DFT results

CaThNi$_{8}$B$_{2}$ (P6/mmm) was studied in r2SCAN, where its total magnetic moment per atom equals 0.0 μB per atom.
Within r²SCAN+rVV10, CaLa2GeI4 (P-3m1) is found to have a mean atomic volume of 39 Å^3/atom.